Calculated properties

Within r2SCAN meta-GGA, W replacing In near the interface of an amorphous Al2O3 layer on amorphous In3GaZn2O8 (distance from interface 1 into the amorphous In3GaZn2O8: 6.5 Å) (remark: one site in one model; shallow levels aren't counted) is found to have a stable defect charge from VBM to CBM of amorphous In3GaZn2O8 of 3 e.
Within TASK, defect complex V_In + 3 H near the heterointerface of an amorphous HfO2 film on amorphous In3GaZn2O8 (distance from interface 1 into the amorphous In3GaZn2O8: 3.2 Å) (remark: one site in one model; shallow levels aren't counted) is found to have a stable defect charge from VBM to CBM of amorphous In3GaZn2O8 of 0.00 e.